{"formula": "unsupported (111) nanosheet comprising 8 cationic layers of orthorhombic Pca21-ZrO2", "case": "P along [001], double-sided H2O adsorption (4 per face) with 1 H⁺ removed at P+ and re-adsorbed at P−, all per 46 Å² cell", "xc": "r2SCAN+rVV10", "remark": "not checked against measurements", "average nearest-neighbour bond length in cation plane 7 starting from the polarisation's positive face [angstrom]": 2.147, "average nearest-neighbour bond length in cation plane 8 starting from the polarisation's positive face [angstrom]": 2.148}
{"formula": "unsupported (011) nanosheet comprising 8 cationic layers of orthorhombic Pca21-Hf0.5Zr0.5O2", "case": "Ps along c, interleaved Hf and Zr atomic layers, double-sided NH3 adsorption, 1 per side per 37 Å² cell", "xc": "r2SCAN+rVV10", "remark": "not checked against measurements; it may have no barrier to the lower form; only metastable", "average nearest-neighbour bond length in cation plane 7 starting from the polarisation's positive face [angstrom]": 2.128, "average nearest-neighbour bond length in cation plane 8 starting from the polarisation's positive face [angstrom]": 2.107}